Computed values

δ-Ni2Al3 (P-3m1), (10-10) surface, 10.5 Å film by GGA-PBE → work function 4.54 eV
MoPb2(0001) surface (#181), 7.6 Å thick by HSE → work function 3.92 eV
As2BaZn2, (101)-oriented slab, around 12 Å in thickness, indices relative to the ordered structure's axes, outermost As exchanged for Bi by HSE → work function 3.69 eV
AuGeSc(110) surface (#216), 8.9 Å thick by PBE+rVV10L → work function 4.13 eV
NiPtSi2(010) surface (#26), 17.6 Å thick by GGA-PBEsol → work function 4.60 eV
GeSiW(001) surface (#63), 4.6 Å thick by GGA-PBE → work function 4.70 eV
Al4MoTi(100) surface (#10), 6.1 Å thick by GGA-PBE → work function 4.18 eV
WMo2Si6 (C222), (001) surface, 13.2 Å film by PW91 → work function 4.23 eV
Ni3Sn4(001) surface (#12), 15.3 Å thick by DFT-LDA → work function 4.52 eV
HfTiVN3 (P3m1), (11-20) surface, 6.1 Å film by GGA-PBE (remark: doubtful) → work function 3.29 eV
CdO, (110) film, about 8 Å thick by r²SCAN+D3(BJ) → work function 4.78 eV
rock-salt ZnO (Fm-3m), (110) surface, 10.6 Å film by GGA-PBE → work function 5.04 eV [experiment: ZnO (P63mc): work function 4.6 eV (catalyst support, n-type)]
Ca3Sr(111) surface (#221), 9.7 Å thick by r²SCAN → work function 2.93 eV
bct indium(101) surface, 12.9 Å thick by GGA-PBEsol → work function 3.80 eV [experiment: In (tetragonal, I4/mmm): work function 4.12 eV]
AgCd (Pm-3m), (110) surface, 7.0 Å film by GGA-PBEsol (remark: doubtful) → work function 4.43 eV
MoO6W (#38), two-dimensional structure, 1L by GGA-PBE (remark: doubtful) → work function 8.66 eV